Simulation summary

## LaRu2P2 (I4/mmm), (101) surface, 11.4 Å film
PBE results
mean nearest-neighbor separation: 2.469 angstrom
slab thickness d between the centres of the outermost atoms: 10.24 angstrom
shortest interatomic distance: 2.280 angstrom

## (110)-oriented HP3-silicon disulfide surface, thickness t = 17.1 Å
r²SCAN results
CBM depth below vacuum: 4.21 eV

## BiSeI (Pnma), (010) surface, 8.4 Å film
HSE06 results
IP: 6.32 eV
observed: BiSeI (Pnma): ionisation energy 6.3 eV (approximate; BiOI contamination observed on sample surface)

## YSc2N3 (Immm), (010) surface, 4.6 Å film
LDA results
IP: 3.38 eV

## tantalum niobium carbide Ta4NbC5 (C2/m), (100) surface plane, thickness t = 9.1 Å
vdW-DF-C09 results
remark: doubtful: it includes the strain energy of another functional's geometry
surface energy σ: 3.97 J/m²

## (11-20)-oriented Ti2CN surface (R-3m), thickness t = 4.5 Å
WC results
remark: doubtful: it includes the strain energy of another functional's geometry
surface energy σ: 3.74 J/m²

## (010)-oriented intermetallic WMo surface (Cmmm), thickness t = 6.8 Å
MACE-MPA-0 (machine-learned potential) results
surface energy σ: 3.05 J/m²

## (010)-oriented BiSb3Se3Te3 surface (Cm), thickness t = 8.3 Å
PET-OMat-S (machine-learned potential) results
surface energy σ: 0.20 J/m²

## CdHfO3 (R3c), (11-20) surface, 5.5 Å film
PBEsol results
mean nearest-neighbor separation: 2.022 angstrom
slab thickness d between the centres of the outermost atoms: 4.683 angstrom
shortest interatomic distance: 1.943 angstrom

## rutile GeO2 (P42/mnm), (110) surface, 12.7 Å film
r²SCAN results
IP: 8.29 eV

## InAlB2O6 (R-3)
LAK results
effective mass of electrons: 0.61 m_e

## AgAuF4 (silver tetrafluoroaurate) (I4/mcm)
HSE06@PBE results
remark: doubtful
computed largest gap near E_F: 2.754 eV

## (100)-oriented HInO2 surface (Pmn2_1), thickness t = 4.9 Å
revPBE+D3(BJ) results
CBM depth below vacuum: 4.20 eV

## Mn2P2As3Cl3 (P31m)
PBEsol results
magnetic moment: 0.86 Bohr magnetons per atom

## MoNbS2Se2 (P-6m2), neutral S on the Se site (S(Se)), cell size N_atoms = 24
r²SCAN+D3(BJ) results
mean outward relaxation of the nearest neighbours around the defect: -0.026 angstrom
largest displacement magnitude among host-lattice atoms: 0.059 angstrom

## HfTiO4 (hafnium titanate) (P2_1/c), (010) surface plane, thickness t = 9.5 Å
LDA results
computed min. direct gap: 2.826 eV

## Ti2AlAs (Imm2), (100) surface, 5.1 Å film
PBE results
surface energy σ: 1.42 J/m²

## Cd2AsBr (R3m), 2D sheet, 1 layer thick
PBE+D3(BJ) results
cleavage energy: 0.28 J/m²

## Pt3SnS2Se6, 2D sheet
r²SCAN results
mixing energy relative to isostructural Pt2SSe3 and Sn2SSe3 sheets: -4.443 meV/atom

## Si4Ge3Sn (P3m1), Sb-for-Sn substitution (Sb(Sn)), sublattice concentration 1/4
MACE-MPA-0 (machine-learned potential) results
ΔE_sub: 0.19 eV

## Mg6P3BrCl2 (R32)
PBEsol results
ΔH_f: -0.89 eV/atom

## (110)-oriented silicon-III surface, H-capped slab of thickness 7.1 Å
PBE results
surface energy referenced to the bulk and molecular H2: 0.089 J/m²

## (010)-oriented Ge3Si6C surface (Cm), thickness t = 7.5 Å
PBEsol results
IP: 4.75 eV

## LiAl (lithium aluminide) (I4_1/amd), ε_biaxial = -0.75%, strain plane (001)
PBEsol results
cell parameter a: 4.436 angstrom
lattice parameter c: 6.377 angstrom